First-principles data

According to HSE06, P on Ca's site in CaF2 (space group Fm-3m) (remark: this charge state isn't settled) has a distance from the P atom to its nearest neighbour, F (charge -1) of 2.02 Å, a displacement of the P atom from the lattice site (charge -1) of 1.17 Å, a distance from the P atom to its nearest neighbour, F (charge -2) of 1.78 Å, a displacement of the P atom from the lattice site (charge -2) of 1.07 Å, a distance from the P atom to its nearest neighbour, Ca (charge -4) of 2.61 Å and a displacement of the P atom from the lattice site (charge -4) of 1.39 Å.